Calculated properties

Within RPBE, diffusion of tin along the Σ3 (111)[1-10] symmetrical tilt grain boundary in face-centered cubic rhodium (remark: the same calculation in r2SCAN missed its lab check) is found to have an energy of the segregated solute minus that at its most stable site in bulk Rh of -0.03 eV.